First-principles data

Compound; Symmetry; System; Functional; Remark; Result; expt.
HfAl; No. 123; -; r²SCAN; -; "lattice constant a 2.991 Å; lattice constant c 4.142 Å"; -
Pb2SSe; R-3m; neutral Pb vacancy, 28-atom cell; PBEsol; -; "mean outward shift of the defect site's first shell of neighbours 0.106 Å; largest shift of a host atom 0.156 Å"; -
ordered Sn0.1Ge0.9; No. 160; point defect Al_Sn, sublattice concentration 1/4; PBE; -; density of states within about 0.4 eV of the Fermi level 0.085 states/eV per atom; -
CuPt-ordered GaP0.5As0.5; -; neutral point defect Ga_As, supercell size: 28 atoms, reference: pure elements; r²SCAN; doubtful: it includes the strain energy of another functional's geometry; formation energy 2.56 eV; -
ZnGeN2; R3m; Au substituting for Zn, 1 in 7; PBE+D3; -; "net spin moment of the cell 1.007 μB; largest spin moment on one atom 0.262 μB"; -
Ga3Al3N5P; P3m1; O substituting for N (site 3 of 5), 1 in 15; r²SCAN; -; density of states within about 0.4 eV of the Fermi level 0.083 states/eV per atom; -
TiSiO4; Cmmm; (100) surface, 9.4 Å film; LDA; -; ionization potential 7.82 eV; -
Ta6CN2; No. 162; neutral point defect C_N, simulation box of 27 atoms; PBE; -; density of states within about 0.4 eV of the Fermi level 0.329 states/eV per atom; -
PbSi5Ge6; No. 156; point defect Bi_Ge (site 2 of 6), sublattice concentration 1/18; PBE; -; "lattice constant a 4.056 Å; lattice constant c 20.31 Å; mean distance from the doped site to its 4 nearest neighbours 2.719 Å; change in volume per atom 2.144 %"; -
LaB6; No. 221; neutral point defect H_i, 28-atom cell, La-rich growth conditions; PBE+D3(BJ); doubtful: it includes the strain energy of another functional's geometry; formation energy 1.22 eV; -
AlB2-type VB2; No. 191; (11-20) surface plane, slab thickness = 7.5 Å; MACE-MPA-0 (machine-learned potential); -; surface energy 3.38 J/m2; -
stolzite (PbWO4); -; -; HSE06@PBE; -; theoretical band gap 4.36 eV; band gap 3.9 eV (scheelite)